hydroxylated (101) face of α-cristobalite SiO$_2$ with 4.9 OH nm⁻² present as single silanols, band of the torsion of OH bonded to Si (one mode per cell) at the reacting site after the step O-H* + Hf(NEt2)4 → O-Hf(NEt2)3* + HNEt2, lateral cell size 1.6 nm² by r2SCAN+rVV10 (remark: not checked against measurements; the product may have lower forms) => surface-normal component of the infrared intensity per cell 0.0 km/mol
silicon (111) surface terminated with one OH group per outermost atom, band of the Si-O stretch of OH bonded to Si (mixed with the bend of OH bonded to Si; motion of the slab's own bonds; 5 modes per cell) at the reacting site after the step O-H* + HfCl4 → O-HfCl3* + HCl, lateral cell size 1.2 nm² by PBEsol (remark: not checked against measurements; an idealized termination; the product may have lower forms; rough, from few k-points) => infrared intensity per cell, sum of the two in-plane polarizations 190 km/mol